First-principles data

CoH(PF3)4(ads) → CoH(PF3)3(ads) + PF3(ads) on CoSi2(111) (Si termination, I precoverage 4.7 nm⁻²), 1.49 nm² cell by rev-vdW-DF2 (remark: this method missed its lab check on clean surfaces' barriers; only an estimate, as no saddle converged) -> activation barrier from the adsorbed reactant 1.92 eV, energy of the transition state relative to the gas-phase reactant 1.44 eV, energy of the transition state less that on the clean surface, both relative to the gas 0.35 eV
reaction Mo(cyclo[C(CH2)CHCHCHCHCH])(PhMe)* → Mo(PhMe)* + cyclo[C(CH2)CHCHCHCHCH]* on Mo(110) by optB88-vdW//rev-vdW-DF2 (remark: the same calculation in rev-vdW-DF2 missed its lab check; an adsorbate's ring lies on the surface, and has nearly left its metal) -> activation barrier from the adsorbed reactant 0.50 eV
elementary step AlH(CH3)2* → AlH(CH3)* + CH3* on Al3Sc(111) (Al/Sc termination) precovered with 4.3 N(CH3)2 per nm², 1.16 nm² cell by r²SCAN+rVV10//rev-vdW-DF2 (remark: the same calculation in rev-vdW-DF2 missed its lab check on clean surfaces' barriers; the barrier may be far too high, as the path may not begin at the reactant's lowest pose; the surface itself rearranges) -> activation barrier from the adsorbed reactant 1.40 eV, energy of the transition state relative to the gas-phase reactant -0.26 eV
reaction Al(C2H5)2(acac)* → Al(C2H5)2* + acac* on Al/Cu-terminated θ-CuAl2(101), acac: acetylacetonate by optB88-vdW//rev-vdW-DF2 (remark: the same calculation in rev-vdW-DF2 missed its lab check; the barrier may be far too high, as the path may not begin at the reactant's lowest pose; DFT didn't follow the whole path) -> activation barrier from the adsorbed reactant 0.75 eV, energy of the transition state relative to the gas-phase reactant -0.64 eV
the reaction Ru(acac)2(CO)2* → Ru(CH3C(O)CHC(CH2)O)(acac)(CO)2* + H* on Ru(0001) precovered with 4.4 C2H5 per nm², 1.59 nm² cell, acac: acetylacetonate by RPBE//rev-vdW-DF2 (remark: the layer rearranges into a higher form than its reference, and a lower one may exist; the search may have missed a lower arrangement of the layer; the reactant is unbound in this method, so this means little; the top lies below the separated reactants or products) -> activation barrier from the adsorbed reactant -0.01 eV
the reaction AlH3(N(CH3)3)* → AlH3* + N(CH3)3* on Rh(111) precovered with 11.9 Al per nm², 1.01 nm² cell by RPBE//rev-vdW-DF2 (remark: the barrier may be too high, as the path starts above the reactants' lowest state; the saddle has no imaginary mode on a rigid slab; the surface itself rearranges; the layer rearranges into a higher form than its reference, and a lower one may exist; the search may have missed a lower arrangement of the layer; the saddle is mainly another motion than the bond's breaking; further bonds break past the saddle) -> activation barrier from the adsorbed reactant 0.61 eV, energy of the transition state relative to the gas-phase reactant -0.28 eV
fragmentation Ta(HI)(NH)I4(a) → Ta(NH)I4(a) + HI(a) on (10-11)-oriented ε-TaN with nitrogen termination by r²SCAN+rVV10//rev-vdW-DF2 (remark: the same calculation in rev-vdW-DF2 missed its lab check; further bonds break past the saddle) -> activation barrier from the adsorbed reactant 0.00 eV
reaction Ni(EtCp)2* → Ni(EtCp)* + (EtCp)* on Ni(111) by r²SCAN+rVV10//rev-vdW-DF2 (remark: the same calculation in rev-vdW-DF2 missed its lab check; only an estimate, as no saddle converged) -> activation barrier from the adsorbed reactant 0.47 eV, energy of the transition state relative to the gas-phase reactant -1.46 eV
reaction Ru(CO)4* → Ru(CO)3* + CO* on Ru/Si-terminated CsCl-type RuSi(110) precovered with 5.1 Cl per nm², 0.97 nm² cell by r²SCAN+rVV10//rev-vdW-DF2 (remark: the same calculation in rev-vdW-DF2 missed its lab check on clean surfaces' barriers; the layer rearranges into a higher form than its reference, and a lower one may exist; the barrier may be too high, as the path starts above the reactants' lowest state; the saddle has no imaginary mode on a rigid slab) -> activation barrier from the adsorbed reactant 0.79 eV
CH4(ads) → CH3(ads) + H(ads) on NbSi2(10-12) (Si termination, Si precoverage 15.6 nm⁻²), 1.53 nm² cell by r²SCAN+rVV10//rev-vdW-DF2 (remark: the same calculation in rev-vdW-DF2 missed its lab check on clean surfaces' barriers; an adsorbed state may be short-lived; the layer has a lower arrangement that the search missed; the layer is metastable) -> activation barrier from the adsorbed reactant 1.94 eV
*CH2C → *CHC + *H on NiAl(100) (Al-terminated) by RPBE//rev-vdW-DF2 -> activation barrier from the adsorbed reactant 1.01 eV
RuH2(PF3)4(ads) → RuH2(PF3)3(ads) + PF3(ads) on mixed-terminated (Al/Ru) RuAl(110) by RPBE//rev-vdW-DF2 (remark: a pose with a barely broken bond is lower; only an estimate, as no saddle converged; the reactant is unbound in this method, so this means little) -> activation barrier from the adsorbed reactant 0.53 eV
reaction Al(MeCp)I* → AlI* + (MeCp)* on Al-terminated D023-ZrAl3(110) by RPBE//rev-vdW-DF2 -> activation barrier from the adsorbed reactant 0.44 eV
SiHI2* dissociation to SiHI* + I* over Si-terminated HfSi(210) (lattice constants b < c < a) by RPBE//rev-vdW-DF2 (remark: an adsorbate has partly split) -> activation barrier from the adsorbed reactant 0.16 eV
SiHCl3* → SiHCl2* + Cl* on Co/Si-terminated CoSi(100) with 3.2 Me-amd per nm², 1.56 nm² cell, Me-amd: N,N'-dimethylacetamidinate by RPBE//rev-vdW-DF2 (remark: the layer has a lower arrangement that the search missed; the barrier may be too low, as DFT didn't follow the whole path) -> activation barrier from the adsorbed reactant 1.17 eV, energy of the transition state relative to the gas-phase reactant 1.21 eV
the reaction AlH2(dmap)* → AlH(dmap)* + H* on Al/Cu-terminated η2-CuAl(001) (axes b < c < a), dmap: 1-dimethylamino-2-propoxide by optB88-vdW//rev-vdW-DF2 (remark: the same calculation in rev-vdW-DF2 missed its lab check) -> activation barrier from the adsorbed reactant 0.77 eV, energy of the transition state relative to the gas-phase reactant -1.95 eV